Computed values

r2SCAN gives monoclinic Ga2NbO8Sb [Cm, #8] a lattice parameter along the a axis of 12.38 angstrom, a unit-cell parameter b of 3.829 angstrom and a length of lattice vector c of 6.578 angstrom.

PBE gives a Cu-on-Zn substitution (Cu_Zn) in rhombohedral ordered Hg0.5Zn0.5Se0.5Te0.5 [R3m, #160] (1 in 7) (remark: doubtful) a net spin magnetic moment per cell of 0.230 Bohr magnetons and a maximum spin magnetic moment on a single atom of 0.045 Bohr magnetons.

PBEsol gives monoclinic ordered LaIn0.5Ga5.5 [Cm, #8] a mass density of 6.837 g/cc, a mean nearest-neighbour distance of 2.606 angstrom, a lattice parameter along the a axis of 8.528 angstrom, a unit-cell parameter b of 8.534 angstrom, a length of lattice vector c of 7.740 angstrom and a conventional-cell β of 90.60 deg.

PBE gives a (001)-oriented surface of monoclinic bismuth antimonide [P2/c, #13] (12.8 Å film) (remark: doubtful) an E_vac − E_F of 4.0 eV.